Calculated properties

orthorhombic La₂CoSi₃ (Fmmm, No. 69) was studied in r2SCAN, where its elastic constant (C44) equals 54.3 GPa, its elastic constant (C55) equals 65.3 GPa and its elastic constant (C66) equals 58.7 GPa.
cubic SrInSn₄ (F-43m, No. 216) was studied in r2SCAN, where its wavelength (dip in reflectance) equals 500 nm and its reflectance (dip in reflectance) equals 72 %.
trigonal ScZrN (P3m1, No. 156) was studied in r2SCAN, where its plasma frequency equals 2.82 eV, its rms Fermi velocity equals 3.02 ×10⁵ m/s, its resistivity times mean free path equals 21.0 ×10⁻¹⁶ Ω m², its lowest plasma frequency equals 1.82 eV, its highest plasma frequency equals 3.21 eV and its resistivity times mean free path along best axis equals 17.0 ×10⁻¹⁶ Ω m².
Within r2SCAN, HfPdAs (I4/mmm) is found to have a computed band gap with spin-orbit coupling of 0.00 eV.
In3Sn4Bi (Pmn21) was studied in r2SCAN, where its formation energy equals 0.09 eV per atom.
Within r²SCAN shifted to the HSE06 gap, Sr2ZnPoO6 (C2/m) is found to have a computed onset above band gap of 0.68 eV, an onset of direct absorption at 10 per μm of 2.58 eV, a direct absorption at 589 nm of 0.50 per μm and an efficiency of an ideal solar cell 0.5 μm thick by direct absorption of 14.4 %.
Within r2SCAN, rhombohedral RbAtF₂ (R-3m, No. 166) is found to have a distance to the next valence band of 0.00 eV.
orthorhombic Au₂SiTe₃ (Imm2, No. 44) was studied in r²SCAN+rVV10, where its formation energy equals 0.04 eV per atom.